DFT results

DFT (LDA) predicts that Zn5HgS6 [P1, triclinic] (remark: doubtful: it includes the strain energy of another functional's geometry) has a formation energy per atom of -0.62 eV/atom.